| compound | system | method | remark | closest bonding distance of adsorbate Nb to surface Ta [Å] | closest bonding distance of adsorbate Cl to surface Ta [Å] | closest bonding distance of adsorbate Nb to surface N [Å] | largest change in Nb-Cl bond length on adsorption [Å] |
|---|---|---|---|---|---|---|---|
| NbCl5 adsorbed at the bare (100) face of cubic TaN, distorted | not dissociated, surface concentration 0.65E14 cm-2 | r2SCAN+rVV10 | distant slab atoms move, so it may depend on the cell's size; the thin slab distorts; the surface is metastable, as it has a lower form | 2.82 | 2.42 | 2.26 | 0.270 |